Compound	Symmetry	Theory	Result
MnMoO₃F₃	No. 1	r2SCAN+U	crystal density 4.12 g cm⁻³
AlNbO4	Cmc21	r2SCAN+rVV10	enthalpy of formation -3.1 eV atom⁻¹